r²SCAN+SOC run on Al3B2P4As (Cm), In substituting for Al (next to 1 As and 3 P), 1 in 21 (remark: doubtful: the cell isn't fully relaxed) finished: substitution energy = 1.07 eV